Q: What does PBE0-D3(BJ) give for gaseous Co(CO)3(NO)?
A: The magnitude of the electric dipole moment, μ is 0.16 D, the HOMO energy (E<sub>HOMO</sub>) is -7.12 eV, the theoretical HOMO-LUMO gap is 5.08 eV, the zero-point vibrational energy (ZPVE) is 85.8 kJ mol⁻¹ and the standard molar entropy S°_m(298 K) is 400 J/(mol K).